First-principles data

With DFT (LDA), we obtain for AlBN2 (11-20) (P3m1) (t_film = 4.3 Å) an electron affinity (EA) of 3.44 eV.
Calculations on CaBe2As2 (11-20) (P-3m1) (t_film = 9.5 Å) with DFT-HSE06 yield an electron affinity (EA) of 2.71 eV.
With BLYP, we obtain for MgLiBi (110) (F-43m) (t_film = 9.2 Å) (remark: doubtful: the cells may differ in a second way, such as a distortion that only some of them made, so their differences needn't come from the stated change) an electron affinity (EA) of 2.65 eV.
With PBEsol+D3(BJ), we obtain for MgHgS2 (11-20) (R3m) (t_film = 4.1 Å) an electron affinity (EA) of 3.51 eV.
As measured, ZrO2 (phase not stated) has an electron affinity of 2.07 eV. Calculations on t-ZrO2 (100) (t_film = 9.0 Å) with DFT-PBEsol yield an electron affinity (EA) of 2.13 eV.
Calculations on Si at the Sc position in a sheet of ScTeCl (in-plane strain εxx = εyy = +1%, 14.3% Si) with DFT-HSE06 (remark: doubtful) yield an electron affinity (EA) of 3.74 eV.
With PBE+D3, we obtain for a 2D sheet of Ga2TeSe (P3m1) (4-layer) an electron affinity (EA) of 4.06 eV.
With DFT-r2SCAN, we obtain for Sb2AsS2 (110) (C2/m) (t_film = 14.7 Å) an electron affinity (EA) of 4.79 eV.
Calculations on LiBGeO4 (100) (I-4) (t_film = 4.5 Å) with DFT-PBEsol yield an electron affinity (EA) of 4.97 eV.
With HSE06@PBE, we obtain for tetragonal AgInS2 (110) (t_film = 4.1 Å) an electron affinity (EA) of 3.78 eV.
With DFT-PBEsol, we obtain for GeSnSSe (11-20) (R3m) (t_film = 4.0 Å) an electron affinity (EA) of 3.77 eV.
Calculations on KNO3-IV (010) (t_film = 7.9 Å) with PBE+D3(BJ) yield an electron affinity (EA) of 3.57 eV.
Calculations on the (001) surface of NaSbO2 (C2/c) (8.7 Å film) with vdW-DF-cx yield an electron affinity (EA) of 2.68 eV.
Calculations on a sheet of CrSBr (Pmmn) (1 layer) with rev-vdW-DF2 yield an electron affinity (EA) of 5.50 eV.
Calculations on a 2D sheet of InGa3Se4 (P2_1/m) (1 layer thick) with r2SCAN+D3(BJ) (remark: doubtful) yield an electron affinity (EA) of 3.76 eV.
Calculations on AlGa2N3 (100) (Imm2) (t_film = 9.5 Å) with PBE+D3(BJ) yield an electron affinity (EA) of 3.73 eV.
With PBE+D3, we obtain for a 2D sheet of Bi2InSbTe3Se3 an electron affinity (EA) of 4.70 eV.
Calculations on a (0001) surface slab of SiO2 (thickness ≈ 7 Å) with DFT-PBE yield an electron affinity (EA) of 4.97 eV.
With optB88-vdW, we obtain for the (010) surface of In3GaN4 (Cm) (3.4 Å film) an electron affinity (EA) of 4.09 eV.
Calculations on the (11-20) surface of BeZn2S2Se (P3m1) (3.7 Å film) with DFT-PBEsol yield an electron affinity (EA) of 3.02 eV.
When the (110) surface of InP (F-43m) is measured, the electron affinity is 4.38 eV (single crystal, (110) face, photoelectric threshold minus gap). With DFT-r2SCAN, we obtain for zinc-blende InP (110) (F-43m) (t_film = 14.5 Å) an electron affinity (EA) of 4.04 eV.
With PBE+D3(BJ), we obtain for KAgTe (100) (P4/nmm) (t_film = 7.1 Å) an electron affinity (EA) of 2.47 eV.
Calculations on CdHgZn2S4 (11-20) (P3m1) (t_film = 6.0 Å) with HSE06@PBE yield an electron affinity (EA) of 3.93 eV.
With DFT-PBE, we obtain for ZnGeO3 ilmenite (11-20) (t_film = 10.1 Å) an electron affinity (EA) of 5.59 eV.
With TPSS, we obtain for tetragonal LiInO2 (110) (t_film = 4.6 Å) an electron affinity (EA) of 3.71 eV.
Experiment gives Li3Sb (hexagonal, P63/mmc) an electron affinity of 2.9 eV (n-type photocathode). With HSEsol, we obtain for cubic Li3Sb (110) (t_film = 4.6 Å) an electron affinity (EA) of 2.67 eV.
Calculations on a 2D sheet of SnGeC2 with PBE+D3(BJ) yield an electron affinity (EA) of 3.16 eV.
With DFT (LDA), we obtain for a sheet of MnBiSbTe4 (R3m) (2 layers) (remark: doubtful) an electron affinity (EA) of 4.26 eV.
Calculations on beta-InGaO3 (100) (t_film = 6.4 Å) with DFT-PBE yield an electron affinity (EA) of 4.72 eV.
Calculations on a neutral vacant S site in a sheet of WS2 (36 atoms/cell) with DFT-PBEsol yield an electron affinity (EA) of 4.37 eV.
Calculations on the (001) surface of ZnSeO4 (P2/c) (4.8 Å film) with DFT-PBE (remark: doubtful: the cells may differ in a second way, such as a distortion that only some of them made, so their differences needn't come from the stated change) yield an electron affinity (EA) of 5.32 eV.
With PBE+D3(BJ), we obtain for rhombohedral Al4C3 (11-20) (t_film = 6.7 Å) an electron affinity (EA) of 3.20 eV.